Si8C7Ge (space group Pm), substitutional Ga impurity at the Si site (GaSi) (site 1 of 8), 1 in 16 by DFT (LDA) => mean density of states in a window of roughly ±0.4 eV centred on E_F 0.015 states/eV per atom
Si5C3Ge2 (space group Cm), neutral native Ge interstitial (Ge_i), 30-atom cell by AM05 (remark: doubtful: the average over energy may be far from the value at the Fermi level itself, and can even change the other way) => mean density of states in a window of roughly ±0.4 eV centred on E_F 0.174 states/eV per atom